DFT results

When orthorhombic AlRe2B2 (Cmmm, No. 65) is calculated with DFT-r2SCAN, the K_0 is 305 GPa.
We ran DFT-r2SCAN on monoclinic potassium heptafluoroniobate(V) (P2_1/c, No. 14) and found that its K_0 is 28 GPa.